* a-Al0.36B0.29Ba0.18Y0.17O1.41: r2SCAN (remark: a learned potential made the glass) static dielectric constant 9.934
* a-Sn0.7Ga0.25Ge0.05O1.88: r2SCAN (remark: a learned potential made the glass) static dielectric constant 13.228
* amorphous 74SiO2–20ZnO–6TiO2 (mol%): r2SCAN (remark: a learned potential made the glass) static dielectric constant 5.531
* a-Zn0.52Ga0.24Al0.17Zr0.07O1.27: r2SCAN (remark: a learned potential made the glass) static dielectric constant 11.940
* amorphous silicon strontium oxynitride (Si0.93Sr0.07O0.133N1.198): r2SCAN (remark: a learned potential made the glass) static dielectric constant 8.873
* a-Sn0.78Ga0.13Zn0.09Ox: r2SCAN (remark: a learned potential made the glass) static dielectric constant 14.155
* amorphous Si51B35La14 oxide: r2SCAN (remark: a learned potential made the glass) static dielectric constant 6.250
* a-Al0.75B0.25Ox: r2SCAN (remark: a learned potential made the glass) static dielectric constant 6.708